Calculated properties

[r2SCAN on r2SCAN+rVV10 geometries] hydroxylated α-cristobalite SiO₂(101) (single silanols, 4.9 OH/nm²), adsorbed product of the step O-GaEt2* + NH3 → O-GaEt(NH2)* + C2H6 (earlier: GaEt3 binds at O-H and loses Et as C2H6), adsorbed at an areal density of 0.61/nm² (remark: the product may have lower forms): change in vacuum level on adsorption (after minus before) = -0.40 eV
[r2SCAN-D4/SMD//B3LYP-D4] the aqueous oxidation of the Si-Si bond of SiH2(OH)-SiH2BH3⁻ (a cluster model of boron-doped silicon) by peracetic acid, 3 further explicit waters, etchant at 1 mol/L, an alternative to the lowest path found, multistep oxidation (remark: this method missed its lab check): Gibbs energy of activation at 25 °C taken as the largest increase from the reactants or any preceding minimum = 75.0 kJ/mol
[ωB97X-D3(BJ)] product complex of the gas-phase protolysis Mo((CH3)3CN)2(N(CH3)2)2 + CH3CH(CH3)OH → Mo(CH3CH(CH3)O)((CH3)3CN)2(N(CH3)2) + HN(CH3)2, calculated as a singlet: separation of the hydrogen and nitrogen atoms between which the reaction forms a bond = 1.01 Å, Mayer bond order of the H–N bond formed in the reaction = 0.93
[r2SCAN meta-GGA] tantalum diboride in P6/mmm, Cᵢ diffusion, at the highest-energy saddle point for 3D diffusion, C coordinated by 3 B (remark: the real crystal is probably full of vacancies, unlike this ideal one): energy ħω of the lower of the two C modes transverse to the diffusion path (frozen lattice) = 103 meV, vibrational quantum of C for the higher of two modes orthogonal to the reaction coordinate (rigid host) = 104 meV
[optB88-vdW//rev-vdW-DF2] surface reaction Ta(CH₃)(NH)Cl(a) → Ta(CH₃)(NH)(a) + Cl(a) on the N termination of ε-TaN(10-11) (remark: this method puts whole depositions too far uphill): reaction energy with each species adsorbed separately = 0.24 eV
[a mean-field microkinetic model on optB88-vdW//rev-vdW-DF2 (worse than guessing on published processes)] thermal ALD of Ir on Ir(211) using CpIr(1,3-butadiene) and O₃, doses: 10 Pa for 2 s then 100 Pa for 10 s, with 5 s purges (remark: this model missed its lab check; every site acts as a step edge in the model; the precursor already loosens a ligand as it lands; the model has no sink for the precursor's carbon, so any that stays limits growth; crowding rests on a rough rule; saturation is unsure, as dense layers rebuild the surface; self-limited growth): net growth per cycle (GPC) of Ir at 200 °C = 3.8 atoms/nm², net growth per cycle (GPC) of Ir at 300 °C = 16 atoms/nm²
[RPBE//rev-vdW-DF2] CH2CHC adsorbed on Rh(100) (remark: the same calculation in rev-vdW-DF2 missed its lab check): formation energy (reference species: CH₄(g), H₂(g)) = 3.41 eV
[binary-encounter-Bethe (BEB) theory on G0W0 levels//ωB97X-D3(BJ)] gaseous PH(OMe), name: hydrido(methoxo)phosphorus (remark: not checked against measurements): incident electron energy at maximum ionization cross section = 72 eV
[r2SCAN+rVV10] borophosphosilicate glass (Si₂₈B₆P₄O₇₅, B:P:Si = 3:2:14), reaction P=O + H2 → P(H)-OH of one molecule with one P=O bond, attack on P at one representative 1.45 Å double bond whose O is attached to 1 P, with P–O distances of 1.45, 1.56, 1.56 and 1.58 Å around the attacked atom (remark: this method missed its lab check on reaction energies; the glass is a bond-switching model): ΔrE relative to the infinitely separated molecule and glass, negative if exoergic = 0.72 eV
[HSE06 hybrid DFT] an N dangling bond (backed by two Si) with added H near the interface of Si3N4 on the polar faces of GaN, 5.3 Å into the amorphous Si3N4 from interface 1, the Ga face, (0001), of GaN against Si3N4 (remark: one site in one model; a lower structure may be missing; not checked against measurements): passivation reaction energy Er (products minus reactants) using H₂ molecules as the reference, with the Fermi level halfway between the GaN band edges = -1.98 eV
[r2SCAN-D4//ωB97X-D3(BJ)] pre-reactive complex for the protonolysis reaction Ta(CH₃O)₂(NH₂)₃ + NH₃ → Ta(CH₃O)(NH₂)₄ + CH₃OH in the gas phase, calculated as a singlet (remark: not checked against measurements): ΔH_298 with respect to the isolated reactants = -24.6 kJ/mol
[r2SCAN meta-GGA] copper in Fm-3m, (100) cleavage through a layer of substitutional Te on Cu sites, Te coverage 3.92 atoms nm⁻² or 1 per 4 primitive 1×1 cells, no net cell charge, cleavage through a 1.79 Å interlayer gap: unrelaxed E_sep (opening δ = 0.25 Å) = 0.191 J/m^2, unrelaxed E_sep (opening δ = 0.45 Å) = 0.482 J/m^2, unrelaxed E_sep (opening δ = 0.53 Å) = 0.609 J/m^2, unrelaxed E_sep (opening δ = 0.65 Å) = 0.799 J/m^2, unrelaxed E_sep (opening δ = 0.9 Å) = 1.162 J/m^2, unrelaxed E_sep (opening δ = 1.4 Å) = 1.692 J/m^2
[TASK] N replacing O near the interface of an amorphous SiO₂ layer on amorphous InGaZnO₄, distance from interface 2 into the amorphous InGaZnO₄: 1.1 Å (remark: one site in one model; a metastable level in HSE06; the glass itself may hold the carrier; includes a wider rearrangement of the stack; the same calculation in HSE06 missed its lab check): E(+2/+1) − EV, with EV of amorphous InGaZnO₄ = 0.60 eV
[r2SCAN+rVV10] a free-standing (110) film of 8 cation layers cut from tetragonal (P42/nmc) Hf0.5Zr0.5O2, indexed on a 3.6 × 3.6 × 5.2 Å cell, Hf and Zr in alternate planes, bare (remark: not checked against measurements; it may have no barrier to the lower form; only metastable): energy relative to the most stable structure found for this film = 115 meV per cation
[DD-PBE0 on r2SCAN geometries] additional titanium atom in the amorphous HfAl₂O₅ matrix, charge state q = +2, electron chemical potential at midgap, average over the cells' most stable sites (remark: not checked against measurements; a learned potential made the glass; the glass settled further in some cells): formation energy with μ_Ti set to the energy of an isolated Ti atom = -6.31 eV
[LDA on r2SCAN+rVV10 geometries] ferroelectric o-phase (Pca21) Hf₀.₅Zr₀.₅O₂ (001) layer between two grounded W (110) contacts, 8 cation planes thick, ordered alloy, bcc W strained to fit the film, abrupt single-domain model, polarization counted from cubic fluorite, with 1/2 O added for each outermost cation at its top interface, at the bottom electrode (remark: the same calculation in r2SCAN+rVV10 missed its lab check; includes any change in the interface's bonding): electron barrier with polarization pointing away from the electrode minus that with it pointing toward the electrode = -0.45 eV
[r2SCAN+rVV10] hydroxylated α-Al₂O₃(0001) slab bearing 15.3 bridging OH per square nanometer of surface, band of the Al-O stretch of OH bonded to two Al and Ru (one mode per cell) at the reacting site after the step O-H* + RuCp2 → O-Ru(C5H5)* + CpH, 1.4 nm² per periodic cell (remark: the product may have lower forms): mean bond distance of the stretching bonds = 1.834 Å, Cartesian interatomic force constant along the bond = 8.9 eV/Å²
[ωB97M-V/SMD//B3LYP-D4 with 12 explicit outer waters] binding of C₆H₆NO₆³⁻ to [Cu(H₂O)₆]²⁺ in water to give [Cu(C₆H₆NO₆)(H₂O)₂]⁻ and 4 H₂O, ligand, in any protonation state: nitrilotriacetate (remark: this method missed its lab check; the method's mean absolute error on like measurements is 2.5 log units): log₁₀ K_bind (25 °C) = 20.4, standard Gibbs free energy change for the reaction at 25 °C = -116.6 kJ/mol
[r2SCAN meta-GGA] C on Si's site near the interface of nitrided SiO2 on the polar faces of 4H-SiC, 3.9 Å into the 4H-SiC from interface 2, the C face, (000-1), of 4H-SiC against nitrided SiO2, at a site bonded to 4 C (remark: one site in one model; one charge is only metastable; the same calculation in HSE06 missed its lab check): ε(+1/0) − E_VBM, 4H-SiC = -0.44 eV, ε(0/-1) − E_VBM, 4H-SiC = 3.10 eV, ε(0/-2) − E_VBM, 4H-SiC = 2.87 eV, ε(-1/-2) − E_VBM, 4H-SiC = 2.65 eV
[r2SCAN meta-GGA] InGaZnO₄:Br (R3m) at a doping concentration of 7.7×10²⁰ cm⁻³ (1.56% of O replaced), Ga and Zn separated into different layers, periodic neutral dopants, 1Ga+3Zn neighbor site, undoped r2SCAN lattice parameters, w/o SOC (remark: not checked against measurements): number of free electrons donated by each dopant atom = 1
[ωB97M-V/SMD//B3LYP-D4 with no outer waters] reaction [Co(C₆H₅N₃)(H₂O)₅]²⁺ + C₆H₅N₃ ⇌ [Co(C₆H₅N₃)₂(H₂O)₄]²⁺ + H₂O in aqueous solution, ligand, in any protonation state: benzotriazole (remark: this method missed its lab check; the method's mean absolute error on like measurements is 9.3 log units): log₁₀ K_bind (25 °C) = 1.9, standard Gibbs free energy change for the reaction at 25 °C = -10.9 kJ/mol
[HSE06 on r2SCAN geometries] amorphous indium gallium oxide with an atomic In:Ga ratio of 2:1, In atom (with a share of the trapped electrons; neighbours O at 2.12, 2.19, 2.26, 2.45 and 2.65 Å; nearest metal Ga at 2.79 Å; 1.64 Å from the defect) at an O vacancy (charge 0; the missing O was bonded to 2 In and 1 Ga; nearest metals In at 1.6 Å, Ga at 1.7 Å, In at 2.6 Å, In at 3.3 Å and In at 3.6 Å) (remark: such values missed their lab check, which had only other elements; a learned potential made the glass): ¹¹⁵In NQCC (C_Q) = 278 MHz, quadrupole asymmetry parameter η = 0.06
[LAK on r2SCAN geometries] Ga₂O₃ in the amorphous state, Ga atom (bonded to 4 O and 1 H; to 5 O without the defect; 2.02 Å from the defect) at an O vacancy holding one H (charge +1; as H on metal; the missing O was bonded to 3 Ga; nearest metals Ga at 2.0 Å, Ga at 2.0 Å, Ga at 2.2 Å, Ga at 3.1 Å and Ga at 3.3 Å) (remark: such values missed their lab check; a learned potential made the glass): C_Q(⁷¹Ga) = 13.9 MHz
[ωB97M-V/SMD//B3LYP-D4] acidic hydrolytic cleavage of the Ti-O bond joining TiF₃ and OSi(OH)₃ by H₃O⁺ in aqueous solution, as a cluster model of titanium silicate, 3 more waters included explicitly, 1 mol dm⁻³ etchant, proceeds by hydrolysis (remark: this method missed its lab check; the change with temperature is unreliable; the metal has fewer neighbors than in many solids, so may react far more easily than its film; the metal may hold too few waters; ωB97M-V's barriers on metals are below measured ones; forms with a further bridge, which can be much lower, were left out): Gibbs energy of activation at 80 °C taken as the largest increase from the reactants or any preceding minimum = 56.3 kJ/mol, common logarithm of the transition-state theory (TST) rate per bond per second in 1 molar etchant at 80 °C = 4.5, Gibbs energy of activation at 160 °C taken as the largest increase from the reactants or any preceding minimum = 71.7 kJ/mol, common logarithm of the transition-state theory (TST) rate per bond per second in 1 molar etchant at 160 °C = 4.3